Calculated properties

Task: estimate the DD-RSH-CAM result for platinum at the indium position (Pt_In) in ordered In0.5Al0.5P (space group No. 115).
Answer: zero-phonon line for electron capture in charge state 0 1.26 eV, relaxation energy for electron capture in charge state 0 0.20 eV, average vibrational quantum for electron capture by a centre of charge 0 37 meV, S (Huang–Rhys, lower bound) for e⁻ capture at q = 0 5.3, classical activation energy for non-radiative electron capture by a centre of charge 0 1.46 eV and luminescence band maximum for radiative capture of an electron by the defect with charge 0 1.07 eV

Q: What does RPBE give for interstitial Li in diamond-cubic Ge (space group Fd-3m) (at the measured lattice, charge +1, Td symmetry, local vibrational mode: the only one, 3-fold degenerate)?
A: The harmonic vibrational frequency (64-site supercell, single k-point) is 368 cm^-1.

Q: What does r2SCAN give for a defect pair of fluorine at an interstitial site and phosphorus at the nitrogen position (F_i–P_N) in GaN (gallium nitride) (charge +3, C1 symmetry, atom: the defect's F, with 3 Ga as neighbours) (remark: the structure may be metastable in r2SCAN)?
A: The maximum eigenvalue of the atom's 3×3 on-site Hessian block (all other atoms frozen) is 13.6 eV/Å², the self-force constant along the middle principal axis with the rest of the lattice frozen is 4.25 eV/Å² and the on-site force constant along the softest direction (all other atoms fixed) is 3.37 eV/Å².

Q: What does r2SCAN give for an O atom (bonded to 1 In, 1 Ga and 1 Zn; 2.84 Å from the defect) at an O vacancy (charge +2; the missing O was bonded to 2 Ga and 1 Zn; nearest metals Ga at 2.2 Å, Zn at 2.5 Å, Ga at 2.9 Å, Ga at 3.0 Å and Ga at 3.2 Å) in amorphous oxide with a metal composition of In:Ga:Zn = 1:4:1 (remark: not checked against measurements; a learned potential made the glass; includes a lasting rearrangement of the glass; without the cell's charged background, about 0.2 eV higher per unit of positive charge; with the core hole its sign may differ)?
A: The O 1s XPS binding energy shift (initial-state approximation) referenced to the mean of all O sites in the defect-free film is -0.16 eV and the O 1s binding energy shift without final-state effects, relative to the same atom in the absence of the defect is -0.07 eV.